Simulation summary

CrB-type calcium monosilicide by r2SCAN + Boltzmann transport (remark: this method missed its lab check) → phonon-limited resistivity at 673 K (along a) 95.1 μΩ cm, phonon-limited resistivity at 673 K (along b) 171 μΩ cm, phonon-limited resistivity at 673 K (along c) 58.7 μΩ cm, phonon-limited resistivity at 673 K (averaged over directions) 89.9 μΩ cm
ReBe2 (P63/mmc, #194) by r2SCAN + Boltzmann transport (remark: this method missed its lab check) → phonon-limited resistivity at 673 K (along a) 43.1 μΩ cm, phonon-limited resistivity at 673 K (along c) 29.5 μΩ cm, phonon-limited resistivity at 673 K (averaged over directions) 37.4 μΩ cm
Au2Be (I4/mmm, #139) by r2SCAN with spin–orbit coupling + Boltzmann transport (remark: the same calculation in r2SCAN missed its lab check) → phonon-limited resistivity at 673 K (along a) 22.4 μΩ cm, phonon-limited resistivity at 673 K (along c) 23.2 μΩ cm, phonon-limited resistivity at 673 K (averaged over directions) 22.6 μΩ cm
CrB-type ZrAl by PBEsol + Boltzmann transport (remark: the same calculation in r2SCAN missed its lab check) → phonon-limited resistivity at 673 K (along a) 44.8 μΩ cm, phonon-limited resistivity at 673 K (along b) 132 μΩ cm, phonon-limited resistivity at 673 K (along c) 110 μΩ cm, phonon-limited resistivity at 673 K (averaged over directions) 76.9 μΩ cm
ε1-copper germanide, with the a axis shorter than b by RPBE + Boltzmann transport (remark: the same calculation in r2SCAN missed its lab check) → phonon-limited resistivity at 673 K (along a) 18.0 μΩ cm, phonon-limited resistivity at 673 K (along b) 22.1 μΩ cm, phonon-limited resistivity at 673 K (along c) 27.5 μΩ cm, phonon-limited resistivity at 673 K (averaged over directions) 21.9 μΩ cm
MgIn (P4/mmm, #123) by r2SCAN with spin–orbit coupling + Boltzmann transport (remark: the same calculation in r2SCAN missed its lab check) → phonon-limited resistivity at 673 K (along a) 12.2 μΩ cm, phonon-limited resistivity at 673 K (along c) 14.7 μΩ cm, phonon-limited resistivity at 673 K (averaged over directions) 12.9 μΩ cm
CaCu5-type LaCu5 (P6/mmm, #191) by RPBE + Boltzmann transport (remark: the same calculation in r2SCAN missed its lab check) → phonon-limited resistivity at 673 K (along a) 78.2 μΩ cm, phonon-limited resistivity at 673 K (along c) 31.1 μΩ cm, phonon-limited resistivity at 673 K (averaged over directions) 51.9 μΩ cm
ScNi2Si2 (I4/mmm) by RPBE + Boltzmann transport (remark: the same calculation in r2SCAN missed its lab check) → phonon-limited resistivity at 673 K (along a) 51.0 μΩ cm, phonon-limited resistivity at 673 K (along c) 27.0 μΩ cm, phonon-limited resistivity at 673 K (averaged over directions) 39.4 μΩ cm
Sc3MgRu2 (P4/mmm, #123) by r2SCAN + Boltzmann transport (remark: this method missed its lab check) → phonon-limited resistivity at 673 K (along a) 31.7 μΩ cm, phonon-limited resistivity at 673 K (along c) 24.3 μΩ cm, phonon-limited resistivity at 673 K (averaged over directions) 28.8 μΩ cm
L1₁-ordered PtCu by PBEsol + Boltzmann transport (remark: the same calculation in r2SCAN missed its lab check) → phonon-limited resistivity at 673 K (along a) 6.57 μΩ cm, phonon-limited resistivity at 673 K (along c) 10.4 μΩ cm, phonon-limited resistivity at 673 K (averaged over directions) 7.48 μΩ cm
LaOs2Si2 (I4/mmm, #139) by r2SCAN + Boltzmann transport (remark: this method missed its lab check) → phonon-limited resistivity at 673 K (along a) 65.1 μΩ cm, phonon-limited resistivity at 673 K (along c) 28.0 μΩ cm, phonon-limited resistivity at 673 K (averaged over directions) 45.2 μΩ cm
Pd5ZnP (P4/mmm) by PBEsol + Boltzmann transport (remark: the same calculation in r2SCAN missed its lab check) → phonon-limited resistivity at 673 K (along a) 34.7 μΩ cm, phonon-limited resistivity at 673 K (along c) 27.1 μΩ cm, phonon-limited resistivity at 673 K (averaged over directions) 31.7 μΩ cm